- InAlTe3 in P21/c, (010) surface, 12.2 Å film: PBEsol surface energy 0.2 J/m2
- KTaO3 in C2/c, Ca at the K position (Ca_K), 1-in-8 replacement: DD-r2SCANH theoretical widest gap near the Fermi level 3.645 eV, theoretical gap between filled and empty levels 3.032 eV, net spin moment of the cell 1 μB, largest spin moment on one atom 0.222 μB; vs experiment: undoped KTaO3 (perovskite, Pm-3m): band gap 3.6 eV